First-principles data

| Formula | Symmetry | System | Method | Remark | Result |
|---|---|---|---|---|---|
| Ge3SiO8 | P2/m | N substituting for O (site 3 of 4), 12.5% N | r2SCAN+D3(BJ) | - | total spin magnetic moment of the cell 1 Bohr magnetons; maximum spin magnetic moment on a single atom 0.323 Bohr magnetons |
| Cl6Cs2Re | Fm-3m | substitutional tungsten on the rhenium site, 1 out of 4 | DFT-r2SCAN | - | total spin magnetic moment of the cell 11 Bohr magnetons; maximum spin magnetic moment on a single atom 2.483 Bohr magnetons |
| LiMgN | Pnma | neutral missing lithium atom, cell size N_atoms = 24 | DFT (LDA) | doubtful: the moment doesn't fit the electron count, so bands are partly filled on this k-mesh | total spin magnetic moment of the cell 0.808 Bohr magnetons; maximum spin magnetic moment on a single atom 0.133 Bohr magnetons |
| calcite-type BGaO3 | R-3c | neutral missing gallium atom, cell size N_atoms = 40 | DFT-r2SCAN | - | total spin magnetic moment of the cell 3 Bohr magnetons; maximum spin magnetic moment on a single atom 0.227 Bohr magnetons |
| ordered WS1.75Te0.25 | P3m1 | substitutional chlorine on the sulfur site (site 2 of 7), 1 out of 21 | DFT (LDA) | doubtful | total spin magnetic moment of the cell 0.267 Bohr magnetons; maximum spin magnetic moment on a single atom 0.049 Bohr magnetons |
| ClLaTe | Pnma | neutral missing lanthanum atom, cell size N_atoms = 24 | DFT-PBEsol | doubtful | total spin magnetic moment of the cell 1.042 Bohr magnetons |
| O5Ta2 | Pmmn | substitutional fluorine on the oxygen site (site 2 of 3), x_F = 10% | vdW-DF-cx | doubtful | total spin magnetic moment of the cell 0.052 Bohr magnetons; maximum spin magnetic moment on a single atom 0.029 Bohr magnetons |
| C4CdN4S4Zn | I-4 | neutral missing carbon atom, cell size N_atoms = 28 | DFT-PBEsol | - | total spin magnetic moment of the cell 2 Bohr magnetons; maximum spin magnetic moment on a single atom 0.745 Bohr magnetons |
| BN | P-6m2 | C substituting for N (site 2 of 2), 1 in 18 | mBJ | - | total spin magnetic moment of the cell 1 Bohr magnetons; maximum spin magnetic moment on a single atom 0.344 Bohr magnetons |
| NiO | R-3m | neutral O vacancy, 28-atom cell | DFT-PBE | - | total spin magnetic moment of the cell 0.000 Bohr magnetons; maximum spin magnetic moment on a single atom 1.325 Bohr magnetons |
| siderite (CFeO3) | R-3c | neutral missing oxygen atom, cell size N_atoms = 30 | DFT-PBEsol | - | total spin magnetic moment of the cell 24 Bohr magnetons; maximum spin magnetic moment on a single atom 3.460 Bohr magnetons |
| 3C-SiC | F-43m | B substituting for C, 1 in 27 | DFT-HSE06 | doubtful | total spin magnetic moment of the cell 0.250 Bohr magnetons; maximum spin magnetic moment on a single atom 0.053 Bohr magnetons |
| Ga2AlAs3 | P-4m2 | neutral As vacancy (site 3 of 3), 24-atom cell | vdW-DF2 | doubtful | total spin magnetic moment of the cell 0.438 Bohr magnetons; maximum spin magnetic moment on a single atom 0.076 Bohr magnetons |
| LuO7ScSi2 | C2 | substitutional nitrogen on the oxygen site (site 3 of 4), 1 out of 21 | DFT-PBEsol | - | total spin magnetic moment of the cell 1 Bohr magnetons; maximum spin magnetic moment on a single atom 0.460 Bohr magnetons |
| Al5BN6 | R3 | neutral missing aluminum atom (site 2 of 3), cell size N_atoms = 48 | BLYP | - | total spin magnetic moment of the cell 3 Bohr magnetons; maximum spin magnetic moment on a single atom 0.643 Bohr magnetons |
| MoSTe3W | P3m1 | neutral missing tellurium atom (site 3 of 3), cell size N_atoms = 24 | rev-vdW-DF2 | doubtful | total spin magnetic moment of the cell 0.296 Bohr magnetons; maximum spin magnetic moment on a single atom 0.101 Bohr magnetons |
| KCrS2 | R-3m | Sr substituting for K, 14.3% Sr | DFT-PBEsol | doubtful: the moment doesn't fit the electron count, so bands are partly filled on this k-mesh | total spin magnetic moment of the cell 20.21 Bohr magnetons; maximum spin magnetic moment on a single atom 2.668 Bohr magnetons |
| Mn3Na2O7 | P-1 | substitutional nitrogen on the oxygen site (site 5 of 7), 1 out of 14 | PBE+rVV10L | - | total spin magnetic moment of the cell 17 Bohr magnetons; maximum spin magnetic moment on a single atom 2.724 Bohr magnetons |
| cubic O3SrTi | Pm-3m | neutral titanium on the strontium site, cell size N_atoms = 40 | PBE+U | - | total spin magnetic moment of the cell 2 Bohr magnetons; maximum spin magnetic moment on a single atom 1.855 Bohr magnetons |
| Mn5O8 | C2/m | substitutional tungsten on the manganese site (site 1 of 3), 1 out of 10 | PBE+U | - | total spin magnetic moment of the cell 9 Bohr magnetons; maximum spin magnetic moment on a single atom 4.562 Bohr magnetons |
| α-AlCl4Cu | - | substitutional silicon on the aluminum site, 1 out of 4 | DFT (LDA) | - | total spin magnetic moment of the cell 1 Bohr magnetons; maximum spin magnetic moment on a single atom 0.483 Bohr magnetons |
| MgO6Sn2Zn | R3 | neutral zinc on the tin site (site 2 of 2), cell size N_atoms = 40 | PBE+D3(BJ) | - | total spin magnetic moment of the cell 2 Bohr magnetons; maximum spin magnetic moment on a single atom 0.234 Bohr magnetons |
| α-F3Ga | - | substitutional vanadium on the gallium site, 1 out of 8 | PBE+U | - | total spin magnetic moment of the cell 2 Bohr magnetons; maximum spin magnetic moment on a single atom 1.889 Bohr magnetons |
| ordered Zr0.5Ti0.5O2 | Pmc21 | substitutional chlorine on the oxygen site (next to 1 Ti and 2 Zr), 1 out of 16 | DFT-r2SCAN | - | total spin magnetic moment of the cell 1 Bohr magnetons; maximum spin magnetic moment on a single atom 0.257 Bohr magnetons |